## Ti3Ru [Immm]
rMS-RPBEl results
remark: doubtful: it includes the strain energy of another functional's geometry
ΔH$_{f}$: -0.41 eV/atom

## rhombohedral MgY$_{2}$CoO$_{6}$ [R$\bar{3}$]
r²SCAN+rVV10 results
remark: doubtful: it includes the strain energy of another functional's geometry
ΔH$_{f}$: -2.91 eV/atom

## rhombohedral MgYSc$_{2}$Zn$_{4}$ [R$\bar{3}$m]
PET-OMat-S (machine-learned potential) results
ΔH$_{f}$: -0.32 eV/atom

## CuAg3Cd2Si2S4Te4 [C2]
PBEsol results
ΔH$_{f}$: -0.26 eV/atom

## tetragonal KHg$_{4}$Bi$_{2}$As [P4/mmm]
HSE06 results
remark: doubtful: it includes the strain energy of another functional's geometry
ΔH$_{f}$: -0.01 eV/atom

## LaY2ScIn4 [R-3m]
HSE06 results
remark: doubtful: it includes the strain energy of another functional's geometry
ΔH$_{f}$: -0.54 eV/atom

## cubic ScNi$_{2}$Sb [Fm$\bar{3}$m]
SevenNet-0 (machine-learned potential) results
ΔH$_{f}$: -0.55 eV/atom

## tetragonal ScRhAu$_{2}$ [I$\bar{4}$m2]
SG4 results
remark: doubtful: it includes the strain energy of another functional's geometry
ΔH$_{f}$: -0.62 eV/atom